Simulation summary

When the aqueous transformation of the reactants H2O2 and In(OH)2(NHIn(OH)2(H2O))(H2O) into the products In(OH)2(OOH)(H2O) and In(OH)2(NH2)(H2O) (1 M in pure H2O, no dissociation, no explicit solvent waters) is calculated with r2SCAN-D4/SMD//B3LYP-D4 (remark: checked against only a few measurements), the Gibbs energy of reaction at 25 °C is 5.8 kJ/mol.